Calculated properties

gas-phase reaction Ru(CH2CHCH2)2(cod) → RuH(CH2CHCH2)(cod) + CH2CCH2, cod: 1,5-cyclooctadiene by CCSD(T)//ωB97M-V (remark: the same calculation in ωB97M-V missed its lab check on main-group barriers; the saddle lies below the separated products; a bond opens before this saddle, over an unknown barrier) -> Eyring activation enthalpy at 298 K (single step) 141.4 kJ mol⁻¹
gas-phase reaction Ru(chd)(CO)2 + Si(OH)(CH3)(OSiH3)2 → RuH(OSi(CH3)(OSiH3)2)(chd)(CO)2, second reactant: a molecular model of a silanol beside a methyl; surface modeled: a low-k organosilicate; chd: 1,3-cyclohexadiene by r²SCAN-D4//ωB97X-D3(BJ) (remark: not checked against measurements; part of the path wasn't followed, so the barrier may be higher) -> activation enthalpy at 298 K relative to the separated reactants on the singlet surface 54.2 kJ mol⁻¹
gas-phase reaction Al(iPr-amd)(C2H5)2 → Al(CH3CH(CH3)NC(CH2)NCH(CH3)CH3)(C2H5) + C2H6, iPr-amd: N,N'-diisopropylacetamidinate by r²SCAN-D4//PBE0-D3(BJ) (remark: the same calculation in ωB97M-V missed its lab check on main-group barriers) -> Eyring activation enthalpy at 298 K (single step) 234.6 kJ mol⁻¹
gas-phase reaction AlH2(NEt2) → AlH3 + EtN=CHMe by PBE0-D3(BJ) (remark: not checked against measurements; the saddle lies below the separated products) -> one-step enthalpy of the transition state relative to the reactants at 298 K 129.1 kJ mol⁻¹, molar entropy of activation for one step at 298 K and 1 bar -4 J/(mol K)